First-principles data

GaAl2P3 [P3m1], +3% uniaxial strain along [0001] | GFN1-xTB (tight binding) | strain energy: 6.902 meV/atom | applied uniaxial stress (σ > 0 for tension): 3.432 GPa
SnSb2Te4 [R-3m], under biaxial strain of +2.4% in the (0001) plane, other dimensions fixed | r²SCAN+rVV10 | strain energy: 10.87 meV/atom | mean biaxial stress (tension positive): 2.099 GPa
In4AsSb3 [Pmm2], (001)-plane biaxial strain: +2% | HSE | strain energy: 6.192 meV/atom | mean biaxial stress (tension positive): 1.237 GPa
alpha-germanium nitride, (11-20)-plane biaxial strain: +1.2% | r²SCAN | strain energy: 3.934 meV/atom | mean biaxial stress (tension positive): 4.207 GPa
Cd3HgS2Te2 [P3m1], +2% uniaxial strain along [0001] | Stillinger-Weber (force field) | strain energy: 2.608 meV/atom | applied uniaxial stress (σ > 0 for tension): 1.451 GPa
PtHf2Se3Te3 [Cm], -2% uniaxial strain parallel to [010] | r²SCAN+D3(BJ) | strain energy: 3.509 meV/atom | applied uniaxial stress (σ > 0 for tension): -2.108 GPa
Mo2SSe2Te [R3m], (0001)-plane biaxial strain: +2.4% | r²SCAN+D3(BJ)-ATM | strain energy: 15.61 meV/atom | mean biaxial stress (tension positive): 4.775 GPa
chalcopyrite zinc germanium arsenide, under biaxial strain of +3.6% in the (110) plane, other dimensions fixed | PET-OMat-S (machine-learned potential) | strain energy: 25.75 meV/atom | mean biaxial stress (tension positive): 4.414 GPa
GaInCu2Te4 [I-42m], (001)-plane biaxial strain: +0.5% | PET-MAD-S 1.6 (machine-learned potential) | strain energy: 0.255 meV/atom | mean biaxial stress (tension positive): 0.282 GPa
NaBC [P6_3/mmc], under biaxial strain of +3% in the (0001) plane, other dimensions fixed | r²SCAN+D3(BJ)-ATM | strain energy: 28.70 meV/atom | mean biaxial stress (tension positive): 15.32 GPa
Cu4AuZr [F-43m], (111)-plane biaxial strain: -1.6% | EAM (force field) | strain energy: 5.437 meV/atom | mean biaxial stress (tension positive): -4.045 GPa
InPt2F8 [C2/m], (010)-plane biaxial strain: +3% | PET-OMat-S (machine-learned potential) | strain energy: 7.508 meV/atom | mean biaxial stress (tension positive): 2.250 GPa
BaSrCuAs2 [Cmc21], +4.5% shear strain between [001] and [010] | PET-MAD-S 1.6 (machine-learned potential) (remark: doubtful: it relaxed to a cell whose proportions differ from the given one's by over 8%) | strain energy: 0.697 meV/atom | shear stress σ_s: 0.609 GPa
GaCdAsS [R3m], (0001)-plane biaxial strain: +1% | DFT-LDA | strain energy: 1.903 meV/atom | mean biaxial stress (tension positive): 1.351 GPa
NaK2H2F [Cm], (001)-plane biaxial strain: -2.4% | r²SCAN | strain energy: 3.408 meV/atom | mean biaxial stress (tension positive): -1.273 GPa
CdGeAsSb [Cc], +1% biaxial strain in the (100) plane | PBE0-1/3 | strain energy: 2.184 meV/atom | mean biaxial stress (tension positive): 1.234 GPa
B19 AuTi [Pmma], (100)-plane biaxial strain: -1% | PET-OMat-S (machine-learned potential) | strain energy: 2.468 meV/atom | mean biaxial stress (tension positive): -2.345 GPa
D019 Co3W, under biaxial strain of +3% in the (10-10) plane, other dimensions fixed | EAM (force field) | strain energy: -47.27 meV/atom | mean biaxial stress (tension positive): 3.448 GPa
magnesium oxide (MgO) [Fm-3m], +2% uniaxial strain parallel to [001] | LAK | strain energy: 2.675 meV/atom | applied uniaxial stress (σ > 0 for tension): 4.728 GPa
CrB-type scandium monosilicide, uniaxial strain ∥ [010]: -3%, transverse dimensions constant | CHGNet 0.3.0 (machine-learned potential) | strain energy: 5.553 meV/atom | applied uniaxial stress (σ > 0 for tension): -3.211 GPa
CaSnO3 [R-3], -1% biaxial strain in the (0001) plane | r²SCAN | strain energy: 2.613 meV/atom | mean biaxial stress (tension positive): -3.154 GPa
RbBrF2 [R-3m], -2.25% biaxial strain in the (0001) plane | vdW-DF-cx | strain energy: 1.799 meV/atom | mean biaxial stress (tension positive): -0.485 GPa
LaGe5 [Immm], (100)-plane biaxial strain: +1.5% | PET-OMat-S (machine-learned potential) | strain energy: 3.240 meV/atom | mean biaxial stress (tension positive): 1.643 GPa
ZnMgSe2 [R3m], (0001)-plane biaxial strain: +3% | GGA-PBEsol | strain energy: 12.81 meV/atom | mean biaxial stress (tension positive): 2.789 GPa